reaction 3 WOF4(g) + 3 CO(g) → W(s) + 2 WF6(g) + 3 CO2(g) / RPBE//rev-vdW-DF2 (remark: this method missed its lab check, putting depositions too far uphill) / reaction energy without zero-point or thermal corrections: -0.83 eV / reaction free energy at 200 °C with each gas at 1 bar: 0.56 eV / reaction free energy at 300 °C with each gas at 1 bar: 0.81 eV / reaction free energy at 400 °C with each gas at 1 bar: 1.05 eV
reaction Cu(hfac)(vtms)(g) + 1/2 AlH3(N(CH3)3)(g) → Cu(s) + 1/2 AlH2(hfac)(g) + 1/2 Hhfac(g) + vtms(g) + 1/2 N(CH3)3(g), Hhfac: hexafluoroacetylacetone (enol), hfac: hexafluoroacetylacetonate, vtms: vinyltrimethylsilane, SiC5H12 / rev-vdW-DF2 (remark: this method missed its lab check, putting depositions too far uphill) / reaction energy without zero-point or thermal corrections: -0.50 eV / reaction free energy at 200 °C with each gas at 1 bar: -1.36 eV / reaction free energy at 300 °C with each gas at 1 bar: -1.53 eV / reaction free energy at 400 °C with each gas at 1 bar: -1.70 eV
net reaction Mo(C6H6)2(gas) + 12 O2(gas) → Mo(solid) + 12 CO2(gas) + 6 H2(gas) / rev-vdW-DF2 (remark: this method missed its lab check, putting depositions too far uphill) / reaction energy without zero-point or thermal corrections: -48.60 eV / reaction free energy at 200 °C with each gas at 1 bar: -51.97 eV / reaction free energy at 300 °C with each gas at 1 bar: -52.54 eV / reaction free energy at 400 °C with each gas at 1 bar: -53.12 eV
reaction Ti(CH3CH(CH3)O)4(g) + 4 SiH2I2(g) → TiSi2(s) + 2 SiI4(g) + 4 CH3C(CH3)O(g) + 6 H2(g) / optB88-vdW//rev-vdW-DF2 (remark: this method missed its lab check, putting depositions too far uphill) / reaction energy without zero-point or thermal corrections: 5.74 eV / reaction free energy at 200 °C with each gas at 1 bar: 0.58 eV / reaction free energy at 300 °C with each gas at 1 bar: -0.33 eV / reaction free energy at 400 °C with each gas at 1 bar: -1.24 eV
reaction Ni(tmeda)Cl2(g) + BH3(g) → Ni(s) + BHCl2(g) + 2 C2H2(g) + 2 HCN(g) + 6 H2(g), tmeda: tetramethylethylenediamine / rev-vdW-DF2 (remark: this method missed its lab check, putting depositions too far uphill) / reaction energy without zero-point or thermal corrections: 8.55 eV / reaction free energy at 200 °C with each gas at 1 bar: 0.67 eV / reaction free energy at 300 °C with each gas at 1 bar: -0.65 eV / reaction free energy at 400 °C with each gas at 1 bar: -1.98 eV
deposition of ZrSi2(s) from ZrBr4(g) and 4 SiH2Cl2(g), releasing 2 SiCl2(g), 4 HBr(g) and 4 HCl(g) / r²SCAN+rVV10//rev-vdW-DF2 (remark: this method missed its lab check, putting depositions too far uphill) / reaction energy without zero-point or thermal corrections: 10.32 eV / reaction free energy at 200 °C with each gas at 1 bar: 6.97 eV / reaction free energy at 300 °C with each gas at 1 bar: 6.33 eV / reaction free energy at 400 °C with each gas at 1 bar: 5.69 eV
reaction Ir(EtCp)(chd)(g) + 1/12 CH3OH(g) → Ir(s) + 13/6 chd(g) + 1/12 CO(g), chd: 1,3-cyclohexadiene / rev-vdW-DF2 (remark: this method missed its lab check, putting depositions too far uphill) / reaction energy without zero-point or thermal corrections: 0.13 eV / reaction free energy at 200 °C with each gas at 1 bar: -0.87 eV / reaction free energy at 300 °C with each gas at 1 bar: -1.06 eV / reaction free energy at 400 °C with each gas at 1 bar: -1.25 eV
the reaction Pt(MeCp)(CH3)3(g) + 3/4 HCHO(g) → Pt(s) + cyclo[C(CH2)CHCHCHCH](g) + 3/2 C2H2(g) + 3/4 CO(g) + 17/4 H2(g) / rev-vdW-DF2 (remark: this method missed its lab check, putting depositions too far uphill) / reaction energy without zero-point or thermal corrections: 5.12 eV / reaction free energy at 200 °C with each gas at 1 bar: 0.65 eV / reaction free energy at 300 °C with each gas at 1 bar: -0.08 eV / reaction free energy at 400 °C with each gas at 1 bar: -0.82 eV
reaction Ni(tmeda)Cl2(g) + 5 SiH2Cl2(g) → NiSi(s) + tmeda(g) + 4 SiHCl3(g) + 3 H2(g), tmeda: tetramethylethylenediamine / rev-vdW-DF2 (remark: this method missed its lab check, putting depositions too far uphill) / reaction energy without zero-point or thermal corrections: -2.29 eV / reaction free energy at 200 °C with each gas at 1 bar: -3.52 eV / reaction free energy at 300 °C with each gas at 1 bar: -3.73 eV / reaction free energy at 400 °C with each gas at 1 bar: -3.95 eV
reaction Co(acac)2(g) + 2 SiH3CH3(g) → CoSi2(s) + 2 CH3CCH(g) + C2H4(g) + 2 HCHO(g) + 2 CO(g) + 5 H2(g), acac: acetylacetonate / rev-vdW-DF2 (remark: this method missed its lab check, putting depositions too far uphill) / reaction energy without zero-point or thermal corrections: 8.54 eV / reaction free energy at 200 °C with each gas at 1 bar: 1.42 eV / reaction free energy at 300 °C with each gas at 1 bar: 0.15 eV / reaction free energy at 400 °C with each gas at 1 bar: -1.12 eV
reaction Ni(EtCp)2(g) + 3 Al(N(CH3)2)3(g) → NiAl3(s) + 23/2 C2H2(g) + 9 HCN(g) + 20 H2(g) / optB88-vdW//rev-vdW-DF2 (remark: this method missed its lab check, putting depositions too far uphill) / reaction energy without zero-point or thermal corrections: 48.15 eV / reaction free energy at 200 °C with each gas at 1 bar: 17.33 eV / reaction free energy at 300 °C with each gas at 1 bar: 12.12 eV / reaction free energy at 400 °C with each gas at 1 bar: 6.87 eV
the reaction RuCl4(g) + 7/6 Al(CH3)3(g) → RuAl(s) + 1/6 AlCl3(g) + 7/2 CH3Cl(g) / r²SCAN+rVV10//rev-vdW-DF2 (remark: this method missed its lab check, putting depositions too far uphill) / reaction energy without zero-point or thermal corrections: -3.02 eV / reaction free energy at 200 °C with each gas at 1 bar: -3.46 eV / reaction free energy at 300 °C with each gas at 1 bar: -3.57 eV / reaction free energy at 400 °C with each gas at 1 bar: -3.66 eV